Simulation summary

Compound & Method & Remark & Result \\
\hline
Cr$_3$C (001)/Re (10-11) stack & r2SCAN+rVV10 & - & work of separation 6.81 J/m²; shortest distance across 2.32 Å; contact potential -0.69 eV \\
Pd (001)/LaScO$_3$ (100) interface & r2SCAN+rVV10 & this method failed a lab check: a work of adhesion's change between two substrates & work of separation 1.55 J/m²; work of adhesion (at most twice the metal's surface energy) 1.55 J/m²; contact angle 105 degrees \\